Compound	Symmetry	System	Functional	Remark	Result	observed
TiS2	P-3m1	+1% biaxial strain in the (0001) plane	LDA	without LO-TO splitting	highest phonon wavenumber at q = 0 (without LO–TO splitting) 385 cm⁻¹	-
CaMgNH	C2	-	PET-OMat-S (machine-learned potential)	-	formation enthalpy -0.70 eV atom⁻¹	-
Ni2CuSn	Fm-3m	-	GGA-PBE	-	DOS at E_F 0.569 states/eV per atom; Fermi-surface average of v_F 6.066 10⁵ m/s; C11 147.0 GPa; C12 149.9 GPa; C44 86.01 GPa	-
Heusler FeCo2In	-	at 3 GPa	GGA-PBEsol	-	Fermi-surface average of v_F 5.765 10⁵ m/s; maximum site-projected spin moment 2.781 μB	-
orthorhombic SiSn	Imm2, orthorhombic	-1.2% biaxial strain parallel to (001)	GFN1-xTB (tight binding)	-	energy relative to the unstrained structure 2.006 meV atom⁻¹; average in-plane stress (tensile positive) -0.991 GPa	-
baddeleyite-type titanium(IV) oxide	P21/c, monoclinic	-1.5% biaxial strain parallel to (010)	r²SCAN	-	computed bandgap energy 2.50 eV	unstrained TiO2 (phase not stated): band gap 3.2 eV (pure)
NaYIr5Ag5	Cmm2	-	vdW-DF-cx	-	near-Fermi-level density of states (DOS, window half-width ≈ 0.4 eV) 0.634 states/eV per atom	-
tetragonal MnFe2Pd2Ni7	P4mm, tetragonal	-	PET-OMat-S (machine-learned potential)	-	volume per atom 12.0 Å³ per atom	-
trigonal NbSi5C6	P3m1, trigonal	-1.6% biaxial strain parallel to (0001)	GGA-PBEsol	-	a-axis lattice constant 3.066 Å; lattice parameter c 15.74 Å; ρ_calc 3.958 g/cc; mean nearest-neighbour (NN) spacing 1.889 Å; d_min(Si–first shell) 1.871 Å; maximum distance from Si to its first-shell neighbors 1.917 Å	-
rhombohedral ScInN2	R-3m, rhombohedral	-	GGA-PBE	-	a-axis lattice constant 3.283 Å; lattice parameter c 15.75 Å; ρ_calc 6.366 g/cc; mean nearest-neighbour (NN) spacing 2.286 Å	-
rocksalt niobium(IV) carbide	-	-	GGA-PBEsol	-	formation enthalpy -0.65 eV atom⁻¹	formation enthalpy -0.72 eV/atom (298 K)
orthorhombic Fe2RhPt3Ni2	Cmmm, orthorhombic	-	SevenNet-0 (machine-learned potential)	-	volume per atom 13.3 Å³ per atom	-
rhombohedral ScZnInO4	R3m, rhombohedral	-	r²SCAN+rVV10	-	orientationally averaged effective hole mass (harmonic average) 1.894 m0	-
hexagonal Pt4GeSi	P-6m2, hexagonal	-	AM05	doubtful: it includes the strain energy of another functional's geometry	formation enthalpy -0.35 eV atom⁻¹	-
thortveitite-type indium digermanate	-	at 5 GPa	GGA-PBEsol	doubtful	orientationally averaged effective hole mass (harmonic average) 1.615 m0	-
tetragonal Ge2Si	I-4m2, tetragonal	-1% biaxial strain parallel to (110)	GFN1-xTB (tight binding)	without LO-TO splitting	highest phonon wavenumber at q = 0 (without LO–TO splitting) 333 cm⁻¹	-